Simulation summary

ωB97M(2)//ωB97M-V run on gas-phase reaction In(acac)3 + NH3 → In(NH2)(acac)2 + Hacac, acac: acetylacetonato (remark: not checked against measurements; the saddle lies below the separated products; the barrier from the reactants' complex may be much higher) finished: ΔH‡ (298 K), one step, relative to separated reactants = 86.3 kJ/mol
r²SCAN+SOC run on D03 Ni3Sb, r2SCAN structure (remark: the lattice has imaginary phonons at 295 K in one or more functionals) finished: G/A (ballistic) across (001) = 1.13 ×10¹⁵ S/m², G/A (ballistic) across (110) = 1.08 ×10¹⁵ S/m², G/A (ballistic) across (111) = 1.10 ×10¹⁵ S/m²
PBE0-D3(BJ)//ωB97X-D3(BJ) run on the gas-phase dissociative electron attachment e⁻ + ZrCl2(NMe2) → ZrCl(NMe2) + Cl⁻ (remark: not checked against measurements; a ground state's spin is unsure) finished: 0 K thermochemical threshold energy = 1.85 eV
RPBE on PBEsol geometries run on Rh (Fm-3m), Rh vacancy at the 1/2⟨110⟩ edge dislocation, Burgers vector 1/2⟨110⟩, line along ⟨112⟩, glide plane (111), one defect per 9.3 Å of line (remark: the same calculation in r2SCAN missed its lab check in other metals) finished: Eb to the dislocation, positive if attractive = 0.68 eV
DFT-r2SCAN run on amorphous In-Ga-Zn oxide (In:Ga:Zn = 1:1:2), O atom (bonded to 2 In and 2 Zn; 2.94 Å from the defect) at interstitial H (charge -1; as H on metal; nearest metals Ga at 1.6 Å, Zn at 1.9 Å, Zn at 2.3 Å, In at 3.0 Å and Zn at 3.2 Å) (remark: not checked against measurements; a learned potential made the glass; usually not the lowest form at this charge; includes a lasting rearrangement of the glass; without the cell's charged background, about 0.2 eV higher per unit of positive charge; with the core hole its sign may differ) finished: initial-state O 1s core-level shift (CLS) from the mean O binding energy in the defect-free film = 0.21 eV, initial-state O 1s core-level binding energy shift relative to the same atom in the defect-free structure = 0.14 eV
r²SCAN+rVV10 run on orthorhombic (Pca2_1) HfO2(001) ferroelectric capacitor with Zr-terminated ZrN(111) electrodes at zero bias, 8 cation planes thick, rock-salt ZrN strained to fit the film, abrupt single-domain model, polarization counted from cubic fluorite (remark: not checked against measurements; the electrode is strained by up to 6.9%) finished: out-of-plane electric field E_film (negative if opposed to the polarization P) = -3.1 MV/cm
DFT-r2SCAN run on a-InGaZnO4 model prepared by cooling at 3 K/ps, O atom (bonded to 1 In, 1 Ga and 1 Zn; 2.87 Å from the defect) at an O vacancy (charge +2; the missing O was bonded to 1 In, 1 Ga and 2 Zn; nearest metals Zn at 2.1 Å, Zn at 2.3 Å, In at 2.5 Å, Zn at 3.0 Å and Ga at 3.1 Å) (remark: not checked against measurements; a learned potential made the glass; includes a lasting rearrangement of the glass; without the cell's charged background, about 0.2 eV higher per unit of positive charge; with the core hole its sign may differ) finished: initial-state O 1s core-level shift (CLS) from the mean O binding energy in the defect-free film = 0.00 eV, initial-state O 1s core-level binding energy shift relative to the same atom in the defect-free structure = 0.26 eV
optB88-vdW//rev-vdW-DF2 run on SiBr/TiSi2(021) adsorption system (C49 phase, Si outermost layer, axes ordered a < c < b) (remark: the same calculation in rev-vdW-DF2 missed its lab check) finished: formation energy relative to SiH4(g), HBr(g) and H2(g) = -1.48 eV